Simulation summary

Crystal & Symmetry & System & Method & Remark & Result & lab value \\
\hline
monoclinic YPd$_{4}$Zn$_{8}$ & C2/m & neutral Zn vacancy ($\mathrm{V_{Zn}}$) (site 2 of 4), 26-atom cell & r2SCAN & - & DOS near E$_{F}$ (about ±0.4 eV) 0.416 states/eV per atom & - \\
orthorhombic Ti$_{3}$TaPt$_{2}$Al$_{6}$ & Imm2 & neutral Ti vacancy ($\mathrm{V_{Ti}}$) (next to 10 Al and 2 Ti), 24-atom cell & HISS & doubtful: the average over energy may be far from the value at the Fermi level itself, and can even change the other way & DOS near E$_{F}$ (about ±0.4 eV) 0.437 states/eV per atom & - \\
TiV5Mn4 & P4/mmm & - & PBEsol & without LO-TO splitting & highest-frequency Γ mode without LO–TO splitting 376 cm⁻¹ & - \\
wurtzite ZnSe & P63mc & Fe substituting for Zn, 25% Fe & r²SCAN+rVV10 & - & total magnetization of the cell 4 μ_B; largest on-site spin moment 3.502 μ_B & - \\
tetragonal Ti$_{2}$TaNi$_{2}$Al$_{5}$ & P4/mbm & (101) surface, 7.1 Å film & HSE06 & - & calculated band gap E$_{g}$ 0.00 eV & - \\
tetragonal Ta$_{3}$Ir$_{4}$Al & P4/mmm & - & TM & - & volume per atom 15.1 Å³ per atom & - \\
MnCo$_{4}$Ni$_{4}$ & - & (100)-oriented film, about 11 Å thick (on the ordered crystal's own axes), with Pd for the outermost Ni & HSEsol & - & work function Φ 4.23 eV & - \\
hexagonal barium nickelate & P6$_{3}$mc & In dopant on a Ni site ($\mathrm{In_{Ni}}$), 1 in 6 & PBEsol & - & length of lattice vector a 5.610 Å; unit-cell parameter c 4.955 Å; average distance from the dopant site to its 6 nearest neighbors 2.160 Å; relative change in volume per atom 4.237 % & - \\
FeSi-type osmium monosilicide & P2$_{1}$3 & - & SevenNet-0 (machine-learned potential) & - & formation enthalpy -0.44 eV/atom & formation enthalpy = -0.338 eV/atom (298 K) \\
cubic AgSnSb & F$\bar{4}$3m & - & SevenNet-0 (machine-learned potential) & - & elastic modulus C$_{11}$ 59.98 GPa; elastic modulus C$_{12}$ 53.14 GPa; elastic modulus C$_{44}$ -1.11 GPa & - \\
triclinic Si$_{4}$TeS$_{7}$ & P1 & - & r²SCAN+D3(BJ) & doubtful: the cell and its end members may not have kept one structure & energy relative to the composition-weighted average of SiS$_{2}$ and SiTe$_{2}$ in their Ibam forms 15.86 meV atom⁻¹ & - \\
1T-tin diselenide & - & Te dopant on a Se site ($\mathrm{Te_{Se}}$), 1 in 18 & r2SCAN & doubtful: it includes the strain energy of another functional's geometry & substitution energy E$_{sub}$ 0.55 eV & - \\
monoclinic SnPtSe$_{4}$ & C2/m & nanosheet, 3 layers & r²SCAN+rVV10 & - & IP 5.68 eV & - \\
orthorhombic La$_{4}$PtCu$_{3}$ & Pmm2 & - & MACE-MPA-0 (machine-learned potential) & - & bulk elastic modulus 44 GPa & - \\
C3N2H4I & C2/m & - & HSEsol & - & calculated band gap E$_{g}$ 3.84 eV & - \\
W3MoSe7Te & Pm & neutral W vacancy (site 3 of 3), 24-atom cell, from the pure elements & rVV10 & - & defect formation enthalpy ΔH$_{f}$ 3.75 eV & - \\
Mn8CN & Fm-3m & - & BEEF-vdW & doubtful & formation enthalpy 0.07 eV/atom & - \\
hexagonal SrRh$_{6}$Sb$_{3}$As & P$\bar{6}$m2 & Ru dopant on a Rh site ($\mathrm{Ru_{Rh}}$) (11-fold site), 1 in 18 & WC & - & DOS near E$_{F}$ (about ±0.4 eV) 0.483 states/eV per atom & - \\
tetragonal Ge$_{3}$Si$_{5}$ & I$\bar{4}$2m & neutral Si vacancy ($\mathrm{V_{Si}}$) (next to 3 Ge and 1 Si), 64-atom cell & LDA & doubtful: the moment doesn't fit the electron count, so bands are partly filled on this k-mesh & total magnetization of the cell 0.694 μ_B; largest on-site spin moment 0.141 μ_B & - \\
tetragonal Ag$_{8}$Ge & I4/mmm & (100) surface, 8.6 Å film & r²SCAN+SOC & - & work function Φ 4.23 eV & - \\
orthorhombic AlSiP$_{3}$ & Pnma & (001) surface, 12.1 Å film & HSE06 & - & calculated band gap E$_{g}$ 1.05 eV & - \\
tetragonal In$_{2}$AsBi & P$\bar{4}$m2 & neutral In vacancy ($\mathrm{V_{In}}$), 32-atom cell, from the pure elements & BEEF-vdW & doubtful: it includes the strain energy of another functional's geometry & defect formation enthalpy ΔH$_{f}$ 0.81 eV & - \\
UFe8Al4 & C2/m & neutral Al-on-Fe antisite (site 2 of 2), 26-atom cell, from the pure elements & r2SCAN & doubtful: it includes the strain energy of another functional's geometry & defect formation enthalpy ΔH$_{f}$ -1.33 eV & - \\
HfZr2AlC & Cmc21 & - & r²SCAN+SOC & - & DOS near E$_{F}$ (about ±0.4 eV) 0.599 states/eV per atom & - \\
CaNi2Ga & P63/mmc & neutral Ni-on-Ga antisite, 32-atom cell & PBEsol & - & DOS near E$_{F}$ (about ±0.4 eV) 0.672 states/eV per atom & - \\
monoclinic In$_{5}$GaN$_{6}$ & P2 & Al dopant on an In site ($\mathrm{Al_{In}}$) (site 2 of 3), 1 in 10 & r2SCAN & - & substitution energy E$_{sub}$ -2.54 eV & - \\
hexagonal Mn$_{3}$N & P$\bar{6}$m2 & (11$\bar{2}$0) surface, 7.7 Å film & r2SCAN & doubtful & work function Φ 3.70 eV & - \\
tetragonal NiSiP$_{2}$ & P$\bar{4}$m2 & neutral Ni vacancy ($\mathrm{V_{Ni}}$), 32-atom cell & LDA & - & DOS near E$_{F}$ (about ±0.4 eV) 0.413 states/eV per atom & - \\
cubic vanadium & Pm$\bar{3}$n & neutral O interstitial ($\mathrm{O_{i}}$), 32-atom cell, from the pure elements & PBEsol & - & defect formation enthalpy ΔH$_{f}$ -3.86 eV & - \\
trigonal molybdenum phosphide & P3m1 & In dopant on a Mo site ($\mathrm{In_{Mo}}$), 1 in 18 & r2SCAN & - & DOS near E$_{F}$ (about ±0.4 eV) 0.373 states/eV per atom & - \\
monoclinic Au$_{4}$Ag$_{3}$In$_{2}$ & C2/m & (001) surface, 8.4 Å film & rev-vdW-DF2 & doubtful: it includes the strain energy of another functional's geometry & surface formation energy 1.11 J m-2 & - \\
orthorhombic PtSiS & Pca2$_{1}$ & (100) surface, 8.6 Å film & PBEsol & - & surface formation energy 1.39 J m-2 & - \\